First-principles data

[LAK on r²SCAN geometries] In-Ga-Zn oxide (amorphous, 5:1:3 metal atomic ratio), O atom (bonded to 2 In and 2 Zn; 3.70 Å from the defect) at an O vacancy (charge +2; the missing O was bonded to 2 In and 2 Zn; nearest metals In at 2.1 Å, Zn at 2.4 Å, In at 2.5 Å, Zn at 2.7 Å and Zn at 2.9 Å) (remark: such values missed their lab check; a learned potential made the glass; includes a lasting rearrangement of the glass): ¹⁷O quadrupole coupling constant (C_Q) = 1.46 MHz
[PBEsol] Ca/Zr co-doped SrTiO3 perovskite (2 Ca replacing Sr and 2 Zr replacing Ti per 8 f.u.), space group P1, single quasi-random configuration, relaxed stress-free cell, referred to pseudocubic axes a ≤ b ≤ c (remark: not checked against measurements): cell length a = 3.914 Å, lattice parameter b = 3.914 Å, length of lattice vector c = 3.966 Å, cell volume divided by the number of formula units = 60.75 Å³
[r2SCAN] TiC (Fm-3m), Nb on Ti's site, rich limits set by the pure elements or spontaneous vacancies, ignoring other compounds (remark: not checked against measurements): solution energy of Nb under Ti-rich conditions, relative to bulk Nb = -1.01 eV, solution energy of Nb under C-rich conditions, relative to bulk Nb = -1.81 eV
[PBEsol ΔSCF on r²SCAN+rVV10 geometries] bare monoclinic HfO2(-111), Cl atom (in Cl5W; bonded to W, and to Hf of the surface; one of 2 alike) of reacted WCl6 (split into Cl5W (on Hf and O) and Cl (on Hf)), coverage 0.76 per nm² (remark: its lab check passed, but had no case like this; other products may be lower): E_B(Cl 2p3/2) (adsorbate-free surface E_vac = 0, calibrated to one experimental line) = 204.10 eV